Computed values

We ran r2SCAN shifted to the HSE06 gap on rhombohedral YLi3S3 (space group R-3) and found that its direct absorption onset at α = 1 μm⁻¹ is 4.33 eV, its calculated absorption onset energy minus bandgap is 0.35 eV, its direct absorption onset at α = 10 μm⁻¹ is 4.59 eV, its direct absorption coefficient at 589 nm is 0.00 per μm and its ideal solar cell efficiency η (thickness L = 0.5 μm, direct absorption) is 0.0 %.

When Rb3PtP2 (space group C2/c) is calculated with r2SCAN+rVV10, the bare conduction-electron plasma energy Ep is 1.95 eV, the lowest of the three principal unscreened plasma energies is 0.20 eV, the first (lowest) plasmon energy is 1.06 eV, the transparency bandwidth above the plasmon resonance is 0.00 eV, the total solar absorptance of an opaque surface is 74 % and the visible light transmittance of a 10 nm film is 62 %.

We ran DFT-r2SCAN on LiBi (space group P4/mmm) and found that its occupation n_6s per Bi atom is 1.8, its Bi 6s-band center vs. EF (occupied states) is -10.84 eV, its occupation n_6p per Bi atom is 3.7 and its Bi 6p-band center vs. EF (occupied states) is -2.52 eV.

When K3SmAs2S8 (space group C2/c) is calculated with r2SCAN+rVV10, the stiffness coefficient c11 is 38.3 GPa, the stiffness coefficient c12 is 11.9 GPa, the stiffness coefficient c13 is 16.3 GPa, the stiffness coefficient c22 is 28.2 GPa, the stiffness coefficient c23 is 9.6 GPa and the stiffness coefficient c33 is 44.2 GPa.

When ZnSb2H4F16 (space group P-1) is calculated with r2SCAN+rVV10, the hole mass 3° off [1−11] is 7.7 m_e and the hole mass 7° off [1−1−1] is 36 m_e.

When rhombohedral Pd6La2Si (space group R-3m) is calculated with DFT-r2SCAN, the imaginary part of the dielectric constant due to interband transitions at 0.5 eV is 58, the imaginary part of the dielectric constant due to interband transitions at 0.75 eV is 31, the imaginary part of the dielectric constant due to interband transitions at 1 eV is 21, the imaginary part of the dielectric constant due to interband transitions at 1.25 eV is 16, the imaginary part of the dielectric constant due to interband transitions at 1.5 eV is 15 and the imaginary part of the dielectric constant due to interband transitions at 2 eV is 16.

We ran r2SCAN+rVV10 on orthorhombic Y5Sb4Se (space group Immm) and found that its bare conduction-electron plasma energy Ep is 3.23 eV, its lowest of the three principal unscreened plasma energies is 3.08 eV, its first (lowest) plasmon energy is 0.87 eV, its transparency bandwidth above the plasmon resonance is 0.00 eV, its total solar absorptance of an opaque surface is 62 % and its visible light transmittance of a 10 nm film is 37 %.

We ran DFT-r2SCAN on tetragonal AgScLa2 (space group P4mm) and found that its net magnetic moment μ is 0.00 μB per atom.

We ran DFT-r2SCAN on tetragonal Al4PtPd3La2 (space group P-4m2) and found that its ε1 at 633 nm is -7.4 and its ε2 at 633 nm is 13.

We ran r2SCAN+U on MgMo2O2(PO4)2 (space group P1) and found that its net magnetic moment μ is 0.00 μB per atom.

When orthorhombic Pd12Ni5Fe (space group Cmmm) is calculated with DFT-r2SCAN, the net magnetic moment μ is 0.67 μB per atom.

When tetragonal ZnPdIrLa2 (space group P4/nmm) is calculated with DFT-r2SCAN, the plasma energy is 3.29 eV, the Fermi velocity vF (rms) is 4.56 ×10⁵ m/s, the electrical resistivity times electron MFP is 23.8 ×10⁻¹⁶ Ω m², the lowest free-carrier plasma energy is 1.67 eV, the largest principal plasma frequency is 3.85 eV and the product of bulk resistivity and mean free path (ρ0λ) along the optimal axis is 18.6 ×10⁻¹⁶ Ω m².

We ran DFT-r2SCAN on cubic Co2V4C (space group Fd-3m) and found that its μ_Co is 1.32 μB and its μ_C is -0.05 μB.

When orthorhombic Ga3Cu2NiZrHf2 (space group Amm2) is calculated with DFT-r2SCAN, the Bader partial charge averaged over Hf sites is 1.55 e, the Bader partial charge averaged over Zr sites is 1.53 e, the Bader partial charge averaged over Ni sites is -0.99 e, the Bader partial charge averaged over Cu sites is -1.29 e and the Bader partial charge averaged over Ga sites is -0.36 e.

We ran DFT-r2SCAN on tetragonal ordered Mg0.5Zn2.5Ga4 (space group I-4) and found that its magnesium electric field gradient (Vzz) is -0.84 ×10²¹ V/m², its Mg-site field-gradient asymmetry parameter is 0.00, its Mg quadrupolar coupling constant CQ (absolute value) is 4.05 MHz and its highest Mg NQR frequency is 1.22 MHz.

We ran DFT-HSE06 on trigonal Mn2Li14S9 (space group P-3) and found that its calculated smallest direct gap is 3.92 eV.

When Bi2Cu(SeO3)4 (space group P21/c) is calculated with r2SCAN+U, the μ_Cu is 0.71 μB.

We ran DFT-HSE06 on NiAu2(CN)8·8H2O (space group P-1) and found that its calculated Eg is 4.90 eV.

When monoclinic Ca3Ge (space group P21/m) is calculated with DFT-r2SCAN, the average Bader volume per Ca atom is 26.0 Å3 and the average Bader volume per Ge atom is 55.6 Å3.

When orthorhombic InRuNiSc (space group Pmmm) is calculated with DFT-r2SCAN, the occupation n_5s per In atom is 1.1, the In 5s-band center vs. EF (occupied states) is -6.75 eV, the occupation n_5p per In atom is 2.4 and the In 5p-band center vs. EF (occupied states) is -3.33 eV.

We ran r2SCAN+rVV10 on trigonal K2RbCs3As2 (space group P3m1) and found that its occupation n_5p per Cs atom is 6.0, its occupied Cs 5p band centre relative to the VBM is -9.88 eV, its occupation n_4p per Rb atom is 6.0, its occupied Rb 4p band centre relative to the VBM is -12.56 eV, its occupation n_3p per K atom is 6.0 and its occupied K 3p band centre relative to the VBM is -14.91 eV.

We ran r2SCAN+rVV10 on BaCeNiSe4 (space group P21/m) and found that its density of states at the Fermi level is 0.53 per eV per atom.

We ran r2SCAN+U on orthorhombic WVO4 (space group Pna21) and found that its elastic shear modulus is 114 GPa, its Young modulus is 294 GPa, its Poisson's coefficient ν is 0.29, its mass density is 7.77 g/cc, its hydrostatic bulk modulus is 233 GPa and its universal anisotropy is 0.72.

When tetragonal CuTiAs2 (space group P4/nmm) is calculated with DFT-r2SCAN, the width of the energy range where the principal components of Re ε differ in sign is 0.00 eV and the absorptive part ε2 of the interband dielectric function averaged from 800 to 2500 nm is 33.